DFT results

1. LaAu10Bi (space group Pmmm): DFT (r2SCAN) average Bader charge of La 1.83 e, average Bader charge of Au -0.24 e, average Bader charge of Bi 0.59 e